Calculated properties

* a shorted capacitor of wurtzite GaN (0001) between RuAl(110) electrodes, 8 cation planes thick, CsCl-type RuAl strained to fit the film, abrupt single-domain model: PBEsol with a finer k-mesh on r2SCAN+rVV10 geometries (remark: the same calculation in r2SCAN+rVV10 missed its lab check; the electrode is strained by up to 7.6%; includes any change in the interface's bonding) switching-induced shift of the electron injection barrier (P away from minus toward the electrode) -0.35 eV
* wurtzite-type Al0.67Sc0.33N(0001) capacitor with Ti-terminated TiN(111) electrodes at zero bias, 12 cation layers thick, ordered alloy with minority cations in zigzag chains, rock-salt TiN strained to match the film, abrupt interfaces, single domain: PBEsol with a finer k-mesh on r2SCAN+rVV10 geometries (remark: the same calculation in r2SCAN+rVV10 missed its lab check; the electrode is strained by up to 5.6%; includes any change in the interface's bonding) switching-induced shift of the electron injection barrier (P away from minus toward the electrode) -0.97 eV
* shorted metal-ferroelectric-metal structure of Pca2_1 ZrO2(001) with W(110) as top and bottom electrodes, body-centred cubic W strained onto a film of 8 cation planes, atomically abrupt contacts, single-domain state, zero of polarisation at cubic fluorite: r2SCAN+rVV10 (remark: this method missed its lab check; includes any change in the interface's bonding) switching-induced shift of the electron injection barrier (P away from minus toward the electrode) -0.13 eV, ferroelectric modulation of the electron barrier height after scaling to a thick film (polarisation away from minus towards the electrode) -0.12 eV, effective screening length λ -0.010 Å
* tetragonal-phase (P4mm) PbTiO3(001) with SrO-terminated SrMoO3(001) top and bottom contacts shorted together, 17 cation-containing layers, TiO2 facing the electrodes, cubic SrMoO3 perovskite strained into registry with the film, atomically abrupt, monodomain: RPBE on r2SCAN+rVV10 geometries (remark: the same calculation in r2SCAN+rVV10 missed its lab check; sensitive to the k-mesh; carriers spilled into the film in r2SCAN+rVV10, so barriers and fields reflect a pinned band edge, not the interface; includes any change in the interface's bonding) switching-induced shift of the electron injection barrier (P away from minus toward the electrode) 1.01 eV